Within r2SCAN+rVV10 on rev-vdW-DF2 geometries, an ordered monolayer of the aminosilane C16H21NSi (O-H* + R-SiMe2(NMe2) → O-SiMe2R* + HNMe2, R = biphenyl-4-yl) on 4H-SiC(0001) with one OH on every top-layer Si atom (2.44 molecules per square nanometre, with 1 in the computational cell) (remark: this kind of calculation missed its lab check; on the hexagonally stacked one of this polytype's two terraces; such changes were mostly too negative; the uncoated slab has two close forms, which differ in work function) is found to have a change in work function on coating (the step in the vacuum level, with no band bending) of -0.05 eV.